Calculated properties

CdGePSb [R3m] / DFT (PBEsol) / lattice parameter a 4.150 Å / unit-cell edge length c 21.57 Å / theoretical density 5.229 g/cm3 / mean nearest-neighbor separation 2.535 Å
MgCdZn2Te4 [P3m1] / SevenNet-l3i5 (machine-learned potential) (remark: without LO-TO splitting) / highest optical phonon frequency at Γ 245 cm^-1
K$_2$Fe$_3$O$_4$ [C2/c] / PBE+U / V/N 15.4 Å^3/atom
TiSn3O8 [Immm] / PET-OMat-S (machine-learned potential) / V/N 12.1 Å^3/atom